Simulation summary

* AlNaSe4Zn2 in #39: N12 formation energy -0.71 eV/atom
* HfMn2Ni9 in P4/mmm, +1.5% uniaxial strain along [100], other dimensions held: r2SCAN+rVV10 density of states within about 0.4 eV of the Fermi level 0.599 states/eV per atom, spin polarisation near the Fermi level -27.92 %, largest spin moment on one atom 3.726 μB